DFT results

Sc2AuIn in P4/mmm was studied in r2SCAN, where its theoretical energy gap equals 0.00 eV.